compound, space group, functional, result
trigonal BiPo, "P-3m1, trigonal", r2SCAN meta-GGA, computed electronic band gap 0.0 eV
ZrCl4, Cmmm, r²SCAN+rVV10, computed minimum direct energy gap 2.40 eV